First-principles data

tetragonal In1 Li2 O4 Sc1 [No. 119], (100) surface, 8.5 Å film by HSE06 -> calculated band gap 4.0 eV